First-principles data

Formula, Method, Remark, Result
BaTi0.25Hf0.75O3/CaZrO3 on a (001) PrScO3 substrate, a dielectric-dependent hybrid + SOC, -, band offset VBM(first layer) − VBM(second layer) 0.176 eV; calculated Eg(first layer) 4.53 eV; calculated Eg(second layer) 6.12 eV
hexagonal SrAg5(0001)/cubic CoSi2(111) junction, r²SCAN+rVV10, -, ideal work of separation (W_sep) 2.22 J m⁻²; closest atomic contact across the interface 2.49 Å; contact potential Vc -1.57 eV
I4/mmm Ba2PbO4(001) on Pbam PbZrO3(001), r²SCAN+rVV10 with HSE06 band edges, -, band offset VBM(film) − VBM(substrate) -0.712 eV; band offset CBM(film) − CBM(substrate) -1.84 eV
Cu3Au(111) on TaN-ended Ta2N(11−21) (ε-Fe2N structure), r²SCAN+rVV10, -, "separation work 3.15 J m⁻²; min(W_sep, 2γ_metal) 3.15 J m⁻²; wetting angle θ 20.6 degrees; film–substrate separation 2.13 Å"
Immm V3B4(001) on P6/mmm YB2(10-11), r²SCAN+rVV10, -, ideal work of separation (W_sep) 3.88 J m⁻²; closest atomic contact across the interface 1.78 Å; contact potential Vc 0.542 eV
orthorhombic HfGeTe4(010)/cubic AlAs(110) junction, r²SCAN+rVV10, -, ideal work of separation (W_sep) 0.348 J m⁻²; closest atomic contact across the interface 2.96 Å; interfacial dipole -0.630 eV
amorphous PYO4 on 4H-SiC, dielectric-dependent PBE0, a learned potential made the glass, calculated band-gap energy of the gate insulator 8.07 eV
P4/mmm MnIr(110) on P21/m HfTe3(10-1), r²SCAN+rVV10, -, ideal work of separation (W_sep) 2.49 J m⁻²; closest atomic contact across the interface 2.64 Å; contact potential Vc 0.172 eV